First-principles data

## CaRh6Ge3Sb (P-6m2), In substituting for Ge, 1 in 9
HSE06 results
density of states N(E) averaged over approximately E_F ± 0.4 eV: 0.273 states/eV per atom

## LaY5Bi6 (C2/m), Te replacing Bi (site 2 of 2), 1 in every 18 substituted
r²SCAN results
remark: doubtful
density of states N(E) averaged over approximately E_F ± 0.4 eV: 0.165 states/eV per atom

## Ni3Si4 (R-3m), Ge replacing Si (6-fold site), 1 in every 16 substituted
r2SCAN+rVV10 results
density of states N(E) averaged over approximately E_F ± 0.4 eV: 0.299 states/eV per atom

## ZrTi3CrC5 (R3m), neutral Ti on the Cr site, 40-atom simulation cell
PBEsol results
density of states N(E) averaged over approximately E_F ± 0.4 eV: 0.290 states/eV per atom
spin polarization near the Fermi level: -0.01 %
total spin moment per cell: 1.35 μ_B
largest atomic spin magnetic moment: 0.386 μ_B

## AlB2-type ZrB2, Na replacing Zr, 5.56% Na doping
HSE06 results
density of states N(E) averaged over approximately E_F ± 0.4 eV: 0.087 states/eV per atom

## CaCu2Al2 (P4/nmm), neutral N at an interstitial site, 30-atom simulation cell
PBEsol results
density of states N(E) averaged over approximately E_F ± 0.4 eV: 0.436 states/eV per atom

## Ga13C2 (R-3m)
optB88-vdW results
density of states N(E) averaged over approximately E_F ± 0.4 eV: 0.291 states/eV per atom

## VNi2Si3 (P-4m2)
OFR2 results
density of states N(E) averaged over approximately E_F ± 0.4 eV: 0.624 states/eV per atom